Simulation summary

Formula & Space group & Theory & Remark & Formation energy referenced to the P4/mmm phases of TiRh$_{2}$Ni and TiRh$_{2}$Pd [meV per atom] \\
\hline
Ti$_{4}$Rh$_{8}$NiPd$_{3}$ & I4/mmm, No. 139 & BEEF-vdW & doubtful: it includes the strain energy of another functional's geometry & 2.547 \\
Ti4Rh8Ni3Pd & I4/mmm & BEEF-vdW & doubtful: it includes the strain energy of another functional's geometry & 2.977 \\